Calculated properties

r2SCAN ΔSCF predicts that an O atom (neighbours Zn at 1.89 Å (which has 3 O), Ga at 1.92 Å (4 O), Ga at 2.13 Å (5 O), In at 2.22 Å (5 O); 1.81 Å from the defect) at an O vacancy (charge +2; the missing O was bonded to 1 In, 1 Ga and 2 Zn; nearest metals Zn at 2.0 Å, Ga at 2.1 Å, Zn at 2.1 Å, In at 2.9 Å and Zn at 3.1 Å) in low-density non-crystalline InGaZnO$_{4}$ (mass density 4.75 g/cm³) (remark: not checked against measurements; a learned potential made the glass; without the cell's charged background, about 0.2 eV higher per unit of positive charge) has a core-electron binding energy shift ΔCEBE of O 1s from the O mean in the defect-free film of 0.83 eV.